First-principles data

crystal & symmetry & method & E_form [eV atom⁻¹] \\
\hline
Ag2CdZnF8 & P-1 & r²SCAN & -1.89 \\
Co5PdPt2 & I4/mmm & r²SCAN & -0.04 \\